Calculated properties

[r2SCAN] Mg2 O3 V1 in P-3m1: mass density = 4.32 g/cm^3, energy above the convex hull of competing phases = 12 meV atom⁻¹, E_coh = 5.49 eV/atom
[r2SCAN] Yb3PbO in Pm-3m: mass density = 11.22 g/cm^3, energy above the convex hull of competing phases = -57 meV atom⁻¹, E_coh = 4.06 eV/atom, density of states at the Fermi level = 0.29 per eV per atom
[r2SCAN] Cu2 Fe1 Ge1 Se4 in Pmn21: mass density = 5.46 g/cm^3, energy above the convex hull of competing phases = 23 meV atom⁻¹, E_coh = 3.62 eV/atom; vs measured: Cu2 Fe1 Ge1 Se4 (tetragonal, I-42m): density = 5.47 g/cm³ (calculated from X-ray cell)
[r2SCAN] Na9ScMo6O24 in R-3: mass density = 3.27 g/cm^3, energy above the convex hull of competing phases = 15 meV atom⁻¹, E_coh = 5.21 eV/atom
[r2SCAN] ordered Ga1.5Al0.5O3 in R-3: mass density = 5.90 g/cm^3, energy above the convex hull of competing phases = 21 meV atom⁻¹, E_coh = 5.29 eV/atom
[vdW-DF-cx] S1 Si1 in Pnma: mass density = 2.71 g/cm^3, energy above the convex hull of competing phases = 184 meV atom⁻¹, density of states at the Fermi level = 0.04 per eV per atom; vs measured: S1 Si1 (phase not stated): density = 1.853 g/cm³ (288 K)
[r2SCAN] pyrochlore Lu2Ge2O7 in Fd-3m: mass density = 8.53 g/cm^3, energy above the convex hull of competing phases = -41 meV atom⁻¹, E_coh = 6.14 eV/atom
[r2SCAN] Tb2Ni2In in Cmmm: mass density = 9.00 g/cm^3, energy above the convex hull of competing phases = -32 meV atom⁻¹, density of states at the Fermi level = 0.53 per eV per atom